{"compound": "β-Si3N4(0001) with NH2 and NH coverages of 6.0 and 6.0 nm⁻²", "system": "etch step (*N)2(*NH)Si(CH3) + HF(g) + H2O(g) → (*N)2SiF(CH3)···*NH2 + H2O(g) (HF adding across the Si-N back bond (to *NH), with H2O as the proton's relay), 1.50 nm² cell", "method": "transition-state theory on rev-vdW-DF2//r²SCAN+rVV10", "remark": "r2SCAN+rVV10 missed its lab check on barriers; a proton is already shared or passed in the adsorbed state; the products lie above the transition state", "log₁₀[k(25 °C)/s⁻¹] for reaction from the adsorbed complex": -11.6, "log₁₀[k(250 °C)/s⁻¹] for reaction from the adsorbed complex": -1.6, "log₁₀[k(600 °C)/s⁻¹] for reaction from the adsorbed complex": 3.7}
{"compound": "corundum (alumina)", "system": "Ca–N complex (Ca_{Al}–N_{O}), charge +1, spin 1/2, about C1 symmetry, nucleus: Ca with 5 O at 2.09 to 2.50 Å and 1 N at 2.40 Å, part of the defect, 2.4 Å from the atom with the most spin", "method": "r²SCAN on HSE06 geometries", "remark": "this charge is never the stable one", "eQV_zz/h for ⁴³Ca [MHz]": -5.92, "Voronoi spin population of the atom [electrons]": -0.001}